Computed values

crystal  functional  result
Si-site As at the junction of amorphous Ti0.50Si0.50 with Si (sample no. 14, layer 1, site no. 3, local environment: 4 Ti, 2 Si)  r2SCAN (VASP, unrelaxed)  segregation energy with respect to a bulk site -0.842 eV; electron barrier height shift -0.0504 eV
In substituting for Si in plane 3 (site 3, 4 Si neighbors) at the a-Ti0.50Si0.50/Si interface, sample 7  HSE06 with spin–orbit coupling  segregation energy with respect to a bulk site -1.29 eV; electron barrier height shift 0.317 eV
Sb for Si in plane 2 (site 1, with 4 Si as neighbours) at a contact of amorphous Ti0.50Si0.50 on Si, sample 15  r2SCAN (VASP, relaxed)  segregation energy with respect to a bulk site -0.318 eV; electron barrier height shift -0.279 eV; volume change on adding the dopant 8.19 Å³
Si-site Se at the junction of amorphous Ti0.50Si0.50 with Si (sample no. 2, layer 2, site no. 1, local environment: 1 Ti, 4 Si)  r2SCAN (VASP, relaxed)  segregation energy with respect to a bulk site -1.44 eV; electron barrier height shift 0.376 eV; volume change on adding the dopant 0.216 Å³